- hydroxylated monoclinic ZrO2(-111), with 4.5 bridging OH per nm², surface Zr atom (bonded to 6 O, and to N of the adsorbate; 1.2 Å below the adsorbate-free surface's top heavy atom) beside the adsorbed product of the step O-Zr(NEtMe)3* + H2O → O-Zr(NEtMe)2(OH)* + HNEtMe (earlier: Zr(NEtMe)4 binds at O-H and loses NEtMe as HNEtMe), coverage 0.75 per nm²: r²SCAN ΔSCF on r²SCAN+rVV10 geometries (remark: its lab check passed, but had no case like this; its calibration, in a metal, may not carry over; the product may have lower forms; less sure for a transition metal in a compound) Zr 3d5/2 XPS peak position on a binding-energy scale zeroed at the adsorbate-free surface's vacuum level and calibrated with one measured line 186.27 eV